Calculated properties

At the HSE06 hybrid DFT level, Au_{Si}–Ga_{Si} in c-silicon (charge -1, spin 1/2, about Cs symmetry, nucleus: Si with 4 Si at 2.35 to 2.37 Å, 2.36 Å from the atom with the most spin, mean of 2 alike) shows an integrated spin magnetization in the atom's Voronoi volume of 0.039 electrons, a s-projected spin magnetization within the atom's PAW sphere of 0.002 electrons, a Np↑ − Np↓ in the atom's PAW sphere of 0.009 electrons and a Nd↑ − Nd↓ in the atom's PAW sphere of 0.004 electrons.
At the r²SCAN+rVV10 level, the (001) surface of P in Cmce (black-phosphorus-type structure, axes a < c < b, 17.9 Å slab, with a stepped cut in a cell of 3.30 × 10.68 Å) (remark: may be a surface state) shows an ionization potential (IP) of the highest occupied state of 4.95 eV.
According to r²SCAN on HSE06 geometries, Sc on Al's site next to Ti on Al's site in wurtzite AlN in P63mc (charge 0, spin 1/2, about Cs symmetry, nucleus: Al with 4 N at 1.85 to 1.90 Å, 3.19 Å from the atom with the most spin, mean of 2 alike) (remark: the isotropic part lacks core polarization) has a ²⁷Al Fermi contact coupling A_iso of 4.86 MHz and an axial part b of the aluminum-27 hyperfine interaction (A∥ = A_iso + 2b) of 0.76 MHz.
At the rev-vdW-DF2 level, CH3CC on the Co/Si-terminated (110) surface of CoSi2 shows a shortest adsorbate-to-substrate C–Si bond distance of 1.81 Å, a shortest adsorbate-to-substrate C–Co bond distance of 1.91 Å, a d_max(C-C) within the adsorbate of 1.51 Å and a d_C–H of the adsorbed species of 1.10 Å.